[rev-vdW-DF2] Al(CH3)2Cl on Al-terminated θ-CuAl2(001) with 6.8 preadsorbed I atoms per nm², 1.46 nm² cell: d_Al–C of the adsorbed species = 1.96 angstrom, d_Al–Cl of the adsorbed species = 2.17 angstrom